LiY2O2N (R3m, No. 160) by AFQMC on cohesion (against r2SCAN+rVV10) -> ΔE_coh (AFQMC − DFT) -0.05 eV atom⁻¹
SrNbO2 (strontium niobium oxide) (R-3, No. 148) by DFT-r2SCAN -> maximum atomic magnetic moment μ_max 0.10 μB, Js 0.06 T, magnitude of the spin polarization at the Fermi level 94 %, energy advantage of parallel spin alignment over the best alternative arrangement 14 meV per magnetic atom
MgNiAl5 (Cmc21) by DFT-r2SCAN -> crystal density 3.33 g/cm^3, energy relative to the most stable decomposition products 117 meV atom⁻¹, cohesive energy per atom 3.60 eV atom⁻¹, DOS at the Fermi level 0.36 per eV per atom
ScHf5Nb2Mn8Fe3 (P-6m2, No. 187) by DFT-r2SCAN -> volume 15.9 Å^3/atom
intermetallic Cs2KAu3Bi2 (P21/m, No. 11) by DFT-r2SCAN -> magnetic moment 0.00 μ_B/atom
W3Pb (P4/mmm) by DFT-r2SCAN -> formation energy 0.20 eV atom⁻¹
Ag3ScZrTe5 (silver scandium zirconium telluride) (P-1, No. 2) by r2SCAN+rVV10 -> volume 26.7 Å^3/atom
PtInSi2 (P21/m) by DFT-r2SCAN -> crystal density 7.87 g/cm^3, energy relative to the most stable decomposition products 47 meV atom⁻¹, cohesive energy per atom 4.71 eV atom⁻¹, DOS at the Fermi level 0.23 per eV per atom
Li3Cr4O8 (P1) by r2SCAN+U -> volume 9.2 Å^3/atom
MgAuInS2 (magnesium gold indium sulfide) (P3, No. 143) by r2SCAN+rVV10 -> crystal density 6.60 g/cm^3, energy relative to the most stable decomposition products 90 meV atom⁻¹, cohesive energy per atom 3.78 eV atom⁻¹, DOS at the Fermi level 0.09 per eV per atom
SiO (R-3, No. 148) by DFT-r2SCAN -> theoretical Eg^dir 3.87 eV
ZnGaPO (P21/c, No. 14) by r2SCAN+rVV10 -> crystal density 4.68 g/cm^3, energy relative to the most stable decomposition products 81 meV atom⁻¹, cohesive energy per atom 3.81 eV atom⁻¹
Li2Mg2Ni2IrO8 (Cmm2, No. 35) by r2SCAN+U -> magnetic moment 0.00 μ_B/atom
CrNiSi (chromium nickel silicide) (Pnma, No. 62) by DFT-PBEsol -> maximum atomic magnetic moment μ_max 1.72 μB, Js 0.00 T, magnitude of the spin polarization at the Fermi level 0.00 %, energy advantage of parallel spin alignment over the best alternative arrangement -29 meV per magnetic atom
CoFeSc2GaO7 (Pmma, No. 51) by r2SCAN+U -> spin-spiral stabilization energy relative to the most stable collinear configuration 5.9 meV per magnetic atom, twist rate of the spin spiral 420 ° per nm
SnO2 (tin oxide) (P321, No. 150) by r2SCAN+rVV10 -> formation energy -1.90 eV atom⁻¹; vs measured: SnO2 (tetragonal, P42/mnm): formation enthalpy -581 kJ/mol, or -2.01 eV/atom (293 K)